At the DFT-r2SCAN level, K2MnZnF6 in P4/mmm shows a largest spin moment on one atom of 4.590 μB.
At the PET-MAD-S 1.6 (machine-learned potential) level, Ge4C in I-4m2 (remark: without LO-TO splitting) shows a highest zone-center phonon of 574 cm-1.
According to GW (G0W0 from PBEsol), cubic perovskite KNbO3 has a computed band gap of 2.6 eV.
According to PET-MAD-S 1.6 (machine-learned potential), lithium silver antimonide (LiAg4Sb2) in R-3m (remark: without LO-TO splitting) has a highest zone-center phonon of 248 cm-1.
At the HSE06@PBE level, ordered Si0.5Ge2.5N4 in Pm shows a computed smallest direct gap of 4.015 eV.
At the DFT-PBE level, rubidium zirconium iron arsenide (RbZrFeAs2) in I-4m2 (ferromagnetic (001) planes stacked antiferromagnetically) shows a density of states within about 0.4 eV of the Fermi level of 0.492 states/eV per atom and a largest spin moment on one atom of 2.942 μB.
At the SevenNet-l3i5 (machine-learned potential) level, silver magnesium gallium sulfide (AgMg2GaS4) in Pmn21 (remark: without LO-TO splitting) shows a highest zone-center phonon of 352 cm-1.
At the DFT-PBEsol level, molybdenum arsenide (MoAs) in P63/mmc shows a density of 8.976 g/cm³, a mean distance to the nearest neighbour of 2.538 Å, a lattice constant a of 3.300 Å, a lattice constant c of 6.705 Å and a mean distance from the As site to its 6 nearest neighbours of 2.538 Å.
At the rev-vdW-DF2 level, Ge2SbGaTe5 in P3m1 shows a formation energy of -0.1 eV/atom.
According to DFT-PBE, TbNiBi2 in P6/mmm has a lattice constant a of 12.89 Å and a lattice constant c of 4.237 Å.
According to DFT-PBE, MnFe2 intermetallic in C2/m has a magnetic moment of 0.0 μB/atom.
At the GFN1-xTB (tight binding) level, ordered AlAs0.75Sb0.25 in P3m1 (remark: without LO-TO splitting) shows a highest zone-center phonon of 404 cm-1.